crystal  symmetry  functional  J_s [T]  spin polarisation at the Fermi level [%]
Ag4MgF7  C2/m, no. 12  r2SCAN  0.073  -77